{"formula": "anatase HfO2", "xc": "LDA", "remark": "doubtful: it includes the strain energy of another functional's geometry", "energy difference ΔE with respect to the fluorite structure [meV atom⁻¹]": 16.02}